Computed values

At the PBEsol level, Va_{Pd}⁰ in Pd2AuBi4 intermetallic (space group R-3m, rhombohedral) (vs. pure elements, 28 atoms/cell) shows an energy of formation of 1.1 eV.
According to r2SCAN, a neutral P vacancy (6-fold site) in Sc3Ni4P4 (space group C2/m) (33-atom cell, from the pure elements) has an energy of formation of 3.6 eV.
According to r2SCAN, S_{i}⁰ in Sc6ZrS8 (scandium zirconium sulfide) (space group Fm-3m, cubic) (vs. pure elements, 30 atoms/cell) has an energy of formation of 2.3 eV.
At the r²SCAN+rVV10 level, a neutral Ni-on-Al antisite in PdNi3Ga3Al (space group R3) (32-atom cell, from the pure elements) shows an energy of formation of 2.1 eV.
At the PBEsol level, Va_{Cd}⁰ (site 1 of 3) in ordered CdS0.8Se0.2 (space group R-3m, rhombohedral) (vs. pure elements, 30 atoms/cell) shows an energy of formation of 2.4 eV.
According to PET-OMAD-S (machine-learned potential), Va_{Ga}⁰ (site 3 of 3) in Ca4MgGa3 intermetallic (space group P4/mmm, tetragonal) (vs. pure elements, 32 atoms/cell) has an energy of formation of 0.9 eV.
At the vdW-DF2 level, Zn_{Cd}⁰ (site 1 of 3) in ordered Cd0.6Zn0.4S0.8Te0.2 (space group Imm2, orthorhombic) (vs. pure elements, 30 atoms/cell) (remark: doubtful: it includes the strain energy of another functional's geometry) shows an energy of formation of -0.7 eV.
At the LDA level, Y_{Ni}⁰ (next to 12 Ni, 1 Si and 1 Y) in YNi11Si (yttrium nickel silicide) (space group C2/m, monoclinic) (vs. pure elements, 26 atoms/cell) (remark: doubtful: it includes the strain energy of another functional's geometry) shows an energy of formation of -1.6 eV.
At the PBEsol level, H_{i}⁰ in Mo5RuPtAl intermetallic (space group Pmm2, orthorhombic) (vs. pure elements, 32 atoms/cell) shows an energy of formation of 0.4 eV.
According to HSE06, Hg_{Se}⁰ in ordered HgS0.25Se0.5Te0.25 (space group I-42m, tetragonal) (vs. pure elements, 32 atoms/cell) (remark: doubtful: it includes the strain energy of another functional's geometry) has an energy of formation of 2.2 eV.
At the r2SCAN level, Va_{N}⁰ in V3N2 (vanadium nitride) (space group R-3c, rhombohedral) (in the vanadium-rich limit, using a cell of 40 atoms) shows an energy of formation of -0.3 eV.
At the r2SCAN level, Cu_{i}⁰ in MoVS3Se (space group Pmm2, orthorhombic) (vs. pure elements, 24 atoms/cell) (remark: doubtful: it includes the strain energy of another functional's geometry) shows an energy of formation of -0.4 eV.